Calculated properties

1. o-hafnium oxide [#29], Ti at the Hf position (Ti_Hf), charge -1, spin 1/2, about C1 symmetry, nucleus: Hf with 7 O at 2.05 to 2.29 Å, 3.37 Å from the atom with the most spin: HSE06 hybrid DFT (remark: the electron may be partly the host's own) net unpaired spin inside the atomic Voronoi polyhedron 0.001 electrons, atomic d spin population ρ_d (PAW sphere) 0.001 electrons
2. In-Ga-Zn oxide (amorphous, 1:4:1 metal atomic ratio), Ga atom (bonded to 5 O at 1.84 to 2.07 Å), melt-quench model no. 3, without defects: r²SCAN with semicore states (remark: such values missed their lab check; a learned potential made the glass; the sign means little, as η is near 1) quadrupole interaction constant C_Q of the ⁷¹Ga nucleus -10.8 MHz
3. surface step RuCl2(CO)3* + B* → RuCl(CO)3* + BCl* on an Ru(0001) slab carrying 23.9 preadsorbed B atoms per nm², cell cross-section 1.59 nm^2: r²SCAN+rVV10//rev-vdW-DF2 (remark: the same calculation in rev-vdW-DF2 missed its lab check on clean surfaces' barriers; the barrier may be too high, as the path starts above the reactants' lowest state; the surface itself rearranges; the layer rearranges into a higher form than its reference, and a lower one may exist; the search may have missed a lower arrangement of the layer; the clean surface's cell may differ in width) change in transition-state energy from the clean surface, with both energies relative to the gas 3.76 eV
4. clean Cu(111) surface, C atom (bonded to 3 H and As; one of 3 alike) of intact adsorbed AsMe3, at a coverage of 1.14/nm²: r²SCAN ΔSCF on r²SCAN+rVV10 geometries (remark: its lab check passed, but had no case like this; the hole is probably overscreened in this small cell) BE(C 1s) relative to the Fermi edge with single-line experimental calibration 284.74 eV
5. bare alpha-Al2O3(0001), etch step CF4(g) → CF2 (on 1 O) + 2 F (each on 1 Al), with the surface's O-Al formed, and O-Al parted (CF4 breaking its C-F bond), 1.37 nm^2 surface supercell: RPBE//r²SCAN+rVV10 (remark: not checked against measurements) ΔE_ads before reaction (negative if bound) 0.12 eV, energy of the product relative to the separated reactants -2.01 eV
6. gaseous GaH2(SiMe3), name: dihydrido(trimethylsilyl)gallium: binary-encounter-Bethe (BEB) theory on G0W0 levels//ωB97X-D3(BJ) (remark: not checked against measurements) electron energy at the ionization cross section maximum 68 eV
7. amorphous SiO2 (OH/Si = 1/6, modeled as Si36O75H6), reaction Si-OH + HBr → Si-Br + H2O of one molecule with one Si-OH bond, for cleavage of one typical Si–O bond of length 1.61 Å, Si center bound to 4 O, departing O bound to 1 H and 1 Si, Si–O–H angle 120°: rev-vdW-DF2 on r²SCAN+rVV10 geometries (remark: barely checked against measurements; the glass is a bond-switching model; probably about 0.2 eV too low, to judge by coupled cluster on molecules; leaves out any barrier to the bond's final parting) energy of the activated complex relative to the free gas and the bare glass 0.92 eV, E_a (from the molecule's lowest state next to the bond) 0.12 eV
8. HfZrO4 [Pc], Y on Hf's site next to interstitial H, polar orthorhombic phase, Hf and Zr in alternate (001) planes, charge 0, atom: O with 1 H at 0.98 Å, 1 Hf at 2.13 Å, 1 Zr at 2.31 Å and 1 Y at 2.34 Å, 1.0 Å from the defect: PBEsol ΔSCF on r²SCAN geometries (remark: such values missed their lab check) O 1s BE shift referenced to the same crystallographic site in the pristine host 2.09 eV, O 1s core-level shift with respect to the site-averaged pristine bulk value 1.86 eV
9. the reaction Ir(MeCp)(cod)* → Ir(MeCp)* + cod* on Ir(111) precovered with 7.4 O per nm², 1.61 nm² cell, cod: 1,5-cyclooctadiene: rev-vdW-DF2 (remark: DFT didn't follow the whole path) stretched Ir-C bond length in the TS geometry (bond breaking) 2.14 Å, rigid-slab imaginary frequency at the first-order saddle point, given as a positive number 142 cm⁻¹, net adsorbate charge at the transition state from Bader analysis 0.69 e, zero-point energy correction to the forward activation energy -0.09 eV
10. the reaction W(CH3)6* → W(CH2)(CH3)5* + H* on W(110): RPBE//rev-vdW-DF2 (remark: this method puts whole depositions too far uphill) reaction energy for separately adsorbed reactants and products -1.92 eV
11. the aqueous cleavage of the Si-O bond of Si(OSiH3)F2-OSiH3 (a cluster model of SiO2) by water, 1 further explicit water, in pure water, associative path: ωB97M-V/SMD//B3LYP-D4 (remark: this method missed its lab check) electronic energy of the reactant complex relative to the isolated reactants -25.8 kJ/mol, E_el(TS1, Si-O formation) − E_el(separated reactants) -16.0 kJ/mol, electronic energy of intermediate 1 (adduct) referenced to the infinitely separated reactants -22.5 kJ/mol, electronic energy of the second saddle point (2 H transferred) relative to the separated-reactant asymptote 13.1 kJ/mol, ΔE_el(separated reactants → adduct IM2) -9.8 kJ/mol, third-step (Si–O bond scission) transition-state electronic energy relative to the reactants at infinite separation -5.8 kJ/mol
12. non-crystalline InGaZnO4 formed by cooling at 270 kelvin per picosecond, O atom (neighbours Zn at 1.86 Å (which has 3 O), Ga at 1.92 Å (4 O), Zn at 2.14 Å (5 O), In at 2.27 Å (5 O); 3.47 Å from the defect) at an O vacancy (charge +2; the missing O was bonded to 1 In and 2 Zn; nearest metals Zn at 2.6 Å, Zn at 2.7 Å, In at 3.1 Å, Zn at 3.5 Å and Ga at 3.6 Å), broadening of 1 eV, energy axis shifted so the ZnO peak matches experiment: LAK with a full core hole on r²SCAN geometries (remark: such values missed their lab check; a learned potential made the glass; includes a lasting rearrangement of the glass) O K-edge absorption threshold (taken at a cross-section of 0.25 Mb) 531.92 eV, center of gravity of the O K-edge absorption from 528 to 548 eV 538.42 eV, energy of the 1st of 3 peaks in the oxygen K-edge X-ray absorption spectrum 533.5 eV, O K-edge XAS peak position (peak 2 of 3) 537.1 eV, E_peak (O K-edge absorption, peak 3 of 3) 545.1 eV
13. gas-phase abstraction Ti(CH3)2Cp2 + O → Ti(CH2)(CH3)Cp2 + OH: PBE0-D3(BJ)//ωB97X-D3(BJ) (remark: the same calculation in ωB97M-V missed its lab check on activation energies) activation enthalpy at 298 K relative to the separated reactants on the triplet surface -25.5 kJ/mol
14. silicon (Si) [#227], ordered substitutional alloy with N occupying 1/16 of the Si sites, neutral Si15N supercell, space group R3m, (111)[11-2] shear, all other stress components relaxed: r2SCAN meta-GGA (remark: the structure may change to another form before the highest stress; the cell distorts with no load, and only one orientation of that was followed) shear-induced dilatation at 37.6% shear strain -5.2 %
15. monoclinic gallium oxide, O self-interstitial (O_i), overall spin moment 1 μB when the defect charge is +1, 0 μB when it is 0: r2SCAN meta-GGA (remark: the host also self-traps holes; from an extrapolated curve; such barriers missed their lab check, and real ones can be far lower) classical barrier for hole capture at charge state 0 (configuration-coordinate diagram) 0.08 eV, hole capture barrier from Marcus theory (initial charge state 0) 0.09 eV
16. β-silicon nitride, Ti–P defect pair (Ti_Si–P_Si), charge 0, spin 1/2, about C1 symmetry, nucleus: P with 4 N at 1.58 to 1.67 Å, part of the defect, 3.01 Å from the atom with the most spin: r²SCAN on HSE06 geometries net unpaired spin inside the atomic Voronoi polyhedron 0.014 electrons
17. reaction ScHCp2* → ScCp2* + H* on Al/Sc-terminated Al3Sc(111): harmonic transition-state theory on RPBE//rev-vdW-DF2 (remark: an adsorbate's ring lies on the surface, and has nearly left its metal) lg(k_fwd/s⁻¹) at 200 °C 12.8, lg(k_fwd/s⁻¹) at 300 °C 12.9, lg(k_fwd/s⁻¹) at 400 °C 12.9
18. amorphous oxide of In and Zn in the atomic ratio 2:1, melt-quench model no. 8, without defects: LAK ΔSCF on r²SCAN geometries (remark: such values missed their lab check; a learned potential made the glass) shift in mean XPS binding energy difference (O 1s − In 3d), referenced to crystalline In2O3 -0.08 eV, shift in mean XPS binding energy difference (O 1s − Zn 2p), referenced to crystalline ZnO -0.40 eV
19. amorphous W64B20N16: r2SCAN meta-GGA (remark: not checked against measurements; a learned potential made the glass) density 16.06 g/cm³, rough bulk modulus 290 GPa
20. unsupported 6-cation-layer ZrO2 (001) slab cleaved from the monoclinic P21/c phase, 2 × 1 lateral supercell, no passivation, In_Zr ×2 and V_O ×1 per 54 Å² cell, dopants in the outermost cation plane: r²SCAN+rVV10 (remark: not checked against measurements; the k-mesh can miss a band edge) IP (surface near the dopants) 7.50 eV, energy from the valence band maximum to the vacuum level at the far face 8.04 eV, surface electron affinity on the side of the slab closer to the dopants 4.24 eV, E_EA at the face opposite the dopant side 4.79 eV, calculated bandgap energy (counting any surface states) 3.3 eV
21. H2O + GeF2(OH)(SiH3) reaction yielding GeF2(OH)2 + SiH4 in water, purely implicit solvation in pure water, undissociated molecules at 1 M: PBE0-D3(BJ)/SMD//B3LYP-D4 (remark: checked against only a few measurements) ΔG_rxn at 25 °C 1.4 kJ/mol
22. cadmium telluride (CdTe), vacancy–P defect pair (V_Te–P_Te), charge +1, Cs symmetry, local vibrational mode: the 2nd highest of 4 found about its light atoms: r2SCAN meta-GGA fraction of the mode's kinetic energy localized on the defect's P atom 0.88, higher of the kinetic energy distribution (KED) fractions for the 2 cadmium atoms 2.51 Å from the defect's phosphorus 0.06, lesser of the fractional contributions to the mode kinetic energy from the 2 Cd neighbours 2.51 Å away from the P of the defect 0.06, angular deviation from ⟨110⟩ of the motion of the phosphorus atom in the defect 0 °
23. hafnium carbide (HfC) [#225], vacancy-mediated Sc diffusion, occupying the Hf lattice site, associated with a missing Hf atom: optB86b-vdW on r²SCAN geometries (remark: not checked against measurements; a lower path may be missing; activation energies built on it missed their lab check) activation energy for migration in three dimensions 5.53 eV, highest saddle-point energy for solute jumps, relative to the most stable solute–vacancy pair 5.53 eV
24. In-Ga-Zn oxide (amorphous, 2:2:1 metal atomic ratio), hydroxyl's O at interstitial H (charge +1): r²SCAN with a full core hole (remark: such values missed their lab check; a learned potential made the glass; some sites include a lasting rearrangement of the glass) O K-edge XAS center-of-mass shift vs. the same atom with no defect (avg. of 33 sites) 0.93 eV, O K-edge XAS center-of-mass shift relative to the same atom with no defect (bottom of the range over 33 sites) 0.62 eV, defect-induced shift of the O K-edge XAS centroid for the same atom (highest of 33 sites) 1.34 eV, 1σ width of the distribution of O K-edge absorption centroid shifts over 33 sites 0.18 eV, site-matched ΔE_c of the O K edge relative to the pristine host, averaged over 3 sites bonded to 2 Ga 1.06 eV
25. zinc blende boron nitride, Si–O defect pair (Si_B–O_N), charge +1, spin 1/2, about Cs symmetry, nucleus: B with 3 N at 1.51 to 1.56 Å, with the most spin: DD-PBE0 on HSE06 geometries (remark: this charge is never the stable one) isotropic ¹¹B hyperfine coupling constant 89.8 MHz, A_dip(¹¹B) (A∥ = A_iso + 2A_dip) 28.2 MHz, ¹¹B quadrupolar coupling constant C_Q 1.26 MHz, net unpaired spin inside the atomic Voronoi polyhedron 0.362 electrons
26. reaction SiCl4* → SiCl3* + Cl* on Si-terminated C54-TiSi2(111) precovered with 3.3 (Cp) per nm², cell cross-section 1.82 nm^2: r²SCAN+rVV10//rev-vdW-DF2 (remark: the same calculation in rev-vdW-DF2 missed its lab check on clean surfaces' barriers) E_a from the adsorbed reactant 1.43 eV, apparent activation energy relative to the gas-phase reactant 1.00 eV
27. the reaction Rh(EtCp)(cod)* → Rh(cyclo[C(CHCH3)CHCHCHCH])(cod)* + H* on Rh(211) precovered with 11.2 H per nm², 1.78 nm² cell, cod: 1,5-cyclooctadiene: harmonic transition-state theory on r²SCAN+rVV10//rev-vdW-DF2 (remark: the same calculation in rev-vdW-DF2 missed its lab check on clean surfaces' barriers; an adsorbate's ring lies on the surface, and has nearly left its metal; the slab's lower magnetic state isn't used; may be too fast, as any rise to the separated fragments isn't counted) lg(k_fwd/s⁻¹) at 200 °C 7.0, lg(k_fwd/s⁻¹) at 300 °C 8.1, lg(k_fwd/s⁻¹) at 400 °C 8.8
28. 2H-MoS2:I (P63/mmc, [I] = 7.7×10²⁰ cm⁻³, 2.08% of S sites), bulk, supercell model with neutral dopants, fixed undoped r2SCAN+rVV10 lattice, Wyckoff site symmetry 3m: r²SCAN+rVV10 (remark: not checked against measurements) mean radius R_1 of the first coordination shell of I 2.758 Å, distance of I from the ideal lattice position 0.42 Å, magnetic moment per dopant atom 0.63 μ_B, average nearest-neighbor distance of the replaced atom in the undoped crystal 2.405 Å
29. pristine GaAs(110), Ti atom (bonded to 4 N, and to As of the surface) of intact adsorbed Ti(NMe2)4, at a coverage of 0.74/nm²: r²SCAN ΔSCF on r²SCAN+rVV10 geometries (remark: not checked against measurements; less sure for a transition metal in a compound) initial-state part of the Ti 2p3/2 shift (relative to Ti bonded to 4 N in gaseous Ti(NMe2)4) 2.59 eV
30. AlN in the flat-layer P6_3/mmc-type hexagonal structure (planarity imposed), with Mg on 16.7% and Hf on 16.7% of cation sites, lattice-matched in plane to wurtzite (0001), biaxially strained by +3%, one SQS supercell (Al32Mg8Hf8N48): DFT-LDA (remark: the same calculation in HSE06 missed its lab check) calculated bandgap energy (counting any defect levels) 0.9 eV
31. Al vacancy close to the Al0.25Ga0.75N(0001)/Al2O3 interface, 4.1 Å into the Al0.25Ga0.75N from interface 2, the N face, (000-1), of Al0.25Ga0.75N against Al2O3, at a site bonded to 4 N, Fermi level at the VBM of Al0.25Ga0.75N, against fcc Al: HSE06 hybrid DFT (remark: one site in one model; a broken-symmetry spin state; a hybrid's energy for a metal is a doubtful reference; not checked against measurements) formation energy of the defect with charge q = +1 8.79 eV
32. the reaction Al(CH3CH(CH2)CH3)3* + Ni(tmeda)Cl2* → Al(CH3CH(CH2)CH3)3Cl* + Ni(tmeda)Cl* on Al-terminated Ni2Al3(10-11), tmeda: tetramethylethylenediamine: harmonic transition-state theory on RPBE//rev-vdW-DF2 (remark: the barrier may be far too high, as the path may not begin at the reactant's lowest pose; only an estimate, as no saddle converged) log10 of the forward rate constant in site⁻¹ s⁻¹ at 200 °C and unit coverages 9.2, log10 of the forward rate constant in site⁻¹ s⁻¹ at 300 °C and unit coverages 10.0, log10 of the forward rate constant in site⁻¹ s⁻¹ at 400 °C and unit coverages 10.5, lg(k_rev/s⁻¹) at 300 °C, site-normalised, unit coverages 2.3